Simulation summary

BeGa2O4 (I-42d), temperature: 300; Boltzmann equation in PET-MAD, on a structure that the potential relaxed and DFT didn't; proportion of lattice thermal conductivity due to interband phonon tunnelling at 300 K (Boltzmann transport, machine-learned interatomic potential) 1.49 %; four-phonon scattering fraction for heat-carrying phonons at 300 K (BTE, MLIP) 4.7 %; Λ at κ_cum/κL = 0.5 (MLP-based phonon BTE, 300 K) 80.7 nm; a-axis lattice thermal conductivity at 300 K (BTE, machine-learned potential) 22.88 W/m-K; κL along b at 300 K (BTE, MLIP) 22.88 W/m-K; lattice thermal conductivity κL in the c direction at 300 K from the phonon BTE with a machine learning interatomic potential 25.84 W/m-K